optB88-vdW//rev-vdW-DF2 gives the bond scission of adsorbed HCO that gives CH* and O* on molybdenum (321) (remark: not checked against measurements) a reaction energy (each species adsorbed separately) of -1.57 eV. optB88-vdW//rev-vdW-DF2 predicts that the reaction Ru(tmm)(CO)3* → Ru(CO)3* + tmm* on Ru(10-15) (tmm: trimethylenemethane) (remark: this method puts whole depositions too far uphill) has a reaction energy (each species adsorbed separately) of -0.87 eV. optB88-vdW//r2SCAN+rVV10 gives the reaction OH* + CF3COOH → O2CCF3* + H2O on methyl-terminated amorphous SiO₂ with residual OH (2.8 Si-CH₃ and 1.4 OH per nm²), a model of SiOCH (cell footprint 1.45 nm²) (remark: not checked against measurements; one patch of a glass that a learned potential made; the slab may have a lower form) a reaction energy (from the separated reactants to the adsorbed products) of -0.49 eV, a reaction energy (from the separated reactants to the separated products) of -0.07 eV and a desorption energy of the gaseous product of 0.41 eV. RPBE//rev-vdW-DF2 predicts that the reaction CH2CHCH2* → CH2CHCH* + H* on Ir(111) (remark: not checked against measurements) has a reaction energy (each species adsorbed separately) of -0.01 eV.